Calculated properties

amorphous indium gallium zinc oxide with an atomic ratio of In:Ga:Zn = 2:1:1, Zn atom (bonded to 4 O; to 5 O without the defect; 3.09 Å from the defect) at an O vacancy (charge +2; the missing O was bonded to 1 In, 2 Ga and 1 Zn; nearest metals Ga at 2.1 Å, Ga at 2.2 Å, In at 2.7 Å, Ga at 3.0 Å and Zn at 3.1 Å) by LAK on r2SCAN geometries (remark: such values missed their lab check; a learned potential made the glass; includes a lasting rearrangement of the glass) -> C_Q (e²qQ/h) of ⁶⁷Zn 27.4 MHz
Al on Hf's site in free-standing monolayer 1T-HfS2 by r2SCAN+rVV10 -> most stable charge state for E_F at midgap -1 e
V_O in the a-Al₂O₃/Mo(110) stack (two Mo(110) electrodes, O excess of 6.2 nm⁻²), 1.2 Å from the terminating plane of the electrode at interface 2, local bonding 1 Al + 3 Mo, density per area 8.9×10¹³ cm⁻² by DFT-r2SCAN (remark: one site in one model; not checked against measurements) -> defect formation energy at the electrode Fermi level, referenced to O₂ molecules 4.23 eV, O scavenging energy with the electrode interior taking up this site's O interstitially (negative = energy gain) 3.09 eV, energy to move O from this site to the nearer interface (negative if favorable) 0.12 eV
β-Si3N4(0001) with 6.0 NH2 and 6.0 NH per nm², band of the antisymmetric deformation of CH3 bonded to N (12 modes per cell) at the reacting site after the step N-H* + Hf(NMe2)4 → N-Hf(NMe2)3* + HNMe2, 1.5 nm² cell by rev-vdW-DF2 (remark: such values missed their lab check in r2SCAN+rVV10; the product may have lower forms) -> intensity-weighted band centre (harmonic) 1433 cm^-1
a free-standing (010) film of 2 cation layers cut from brookite (Pbca) TiO2, indexed on a 9.2 × 5.4 × 5.1 Å cell, bare by r2SCAN+rVV10 (remark: not checked against measurements; the film left that phase as it relaxed, and what it became depends on the search; the k-mesh can miss a band edge) -> ionization energy averaged over both surfaces 8.59 eV, EA (average of both surfaces) 4.70 eV, calculated energy band gap (counting any surface states) 3.89 eV
rock salt GaN with Ca on 8.33% of the cation sites and Hf on 8.33% of the cation sites, stress-free, one quasi-random Ga40Ca4Hf4N48 cell by HSE06 on r2SCAN+rVV10 geometries (remark: the same calculation in r2SCAN+rVV10 missed its lab check) -> ΔE vs. wurtzite (B4) 663.3 meV per formula unit
amorphous HfO₂ film surface with an areal OH density of 6.7/nm², reaction [C6H6N]* + MoO2Cl2 → Cl* + [C6H6N]MoO2Cl at a full inhibitor layer of aniline (bound by aniline + OH* → C6H6N* + H2O; 4.2 per nm²), less one molecule per cell,, A = 1.19 nm² per cell by rev-vdW-DF2//r2SCAN+rVV10 (remark: not checked against measurements; one patch of a glass that a learned potential made) -> ΔE_rxn (separated reactants → separated products) -0.25 eV
atomic H adsorbed on Si-terminated PtSi(011) (axes b < a < c) by r2SCAN+rVV10//rev-vdW-DF2 (remark: the same calculation in rev-vdW-DF2 missed its lab check) -> energy of formation from H₂(g) -0.82 eV
Li atom inserted into amorphous Al₂O₃, charge q = +1, E_F − E_VBM = E_g/2, mean of the per-cell minimum-energy sites by HSE06 on r2SCAN geometries (remark: not checked against measurements; a learned potential made the glass) -> solution energy relative to a free Li atom -3.93 eV
amorphous InGaZnO4 of low density (5.53 g/cm³), O atom (bonded to 2 In and 3 Zn; 3.54 Å from the defect) at an O vacancy holding one H (charge -1; as H on metal; the missing O was bonded to 1 In, 1 Ga and 1 Zn; nearest metals Ga at 1.8 Å, Zn at 1.9 Å, In at 2.6 Å, Ga at 2.8 Å and Ga at 3.4 Å) by LAK on r2SCAN geometries (remark: such values missed their lab check; a learned potential made the glass; metals trap two of the electrons, and in HSE06 such forms are almost never as stable as charge +1) -> nuclear quadrupole coupling constant C_Q of ¹⁷O -1.33 MHz
uncovered (111) face of rhodium, C atom (in C6H18N3Si; bonded to 3 H and N; C-N 1.45 Å) of reacted SiH(NMe2)3 (split into C6H18N3Si (on Rh) and H (on Rh)), surface coverage 1.01 nm⁻² by RPBE ΔSCF on r2SCAN+rVV10 geometries (remark: not checked against measurements; other products may be lower; the hole is probably overscreened in this small cell) -> C 1s XPS chemical shift vs. gas-phase SiH[N(CH3)2]3 (C bonded to 3 H and N) after adding the surface's pre-adsorption work function -0.61 eV
Al(N(CH3)2)(hfac) adsorbed on Al-terminated θ-CuAl2(001), hfac: hexafluoroacetylacetonate by r2SCAN+rVV10//rev-vdW-DF2 (remark: the same calculation in rev-vdW-DF2 missed its lab check) -> formation energy (against Al(s), CH4(g), NH3(g), H2O(g), HF(g) and H2(g)) 7.68 eV
appearance of Br⁺ from gaseous CoOBr under electron impact (co-products: CoO + 2 e⁻) by ωB97M-V//ωB97X-D3(BJ) (remark: not checked against measurements) -> 0 K thermochemical threshold energy 15.01 eV
Si₂₇C₁₈O₄₅H₅₄ model of porous organosilicate glass (SiCOH) with two methyls for every three silicon atoms, one Kr atom, at the limiting aperture of a single model cell, centered 2.64 Å from the closest atom of the undeformed glass, with a nearest contact of 2.87 Å from diffusant Kr to network H by r2SCAN on r2SCAN+rVV10 geometries (remark: not checked against measurements; the glass is a bond-switching model; a lower path may be missing; the top is approximate, as no saddle converged) -> permeation activation energy E_P (maximum along the most favorable pathway through the glass, measured from the free gas) 0.00 eV, bottleneck energy of the easiest diffusion path through the glass, relative to the most stable site 0.07 eV
gas-phase reaction SiMe3Br → SiMe2Br + Me by PBE0-D3(BJ) -> reactant Si-C distance to the leaving group 1.862 Å, sum of Wiberg-Mayer bond orders to the leaving ligand 0.90, relaxed force constant of the breaking bond 294 N/m, Bader fragment charge of the leaving ligand before dissociation -0.69 e, non-ZPE-corrected dissociation energy to fragments in their unrelaxed geometries 421 kJ mol⁻¹
amorphous indium gallium zinc oxide with an atomic ratio of In:Ga:Zn = 3:1:2, O atom (bonded to 2 In and 2 Zn at 2.02 to 2.23 Å), quenched structure 2, no defects by r2SCAN with semicore states (remark: such values missed their lab check; a learned potential made the glass) -> nuclear quadrupole coupling constant C_Q of ¹⁷O 3.98 MHz